SOGGA11 run on tetragonal LiAsN₂ (#122) finished: electron effective mass = 0.45 m_e
GW (G₀W₀@HSE06) run on rhombohedral NaLaIn₂Cl₆ (#146) finished: calculated smallest direct gap = 6.065 eV
HISS run on Ag4CuAu3P4 (I-42m) finished: volume = 17.5 Å³/atom
revTPSS run on trigonal Ta₂VC₃ (#164) finished: density of states within about 0.2 eV of the Fermi level = 0.392 states/eV per atom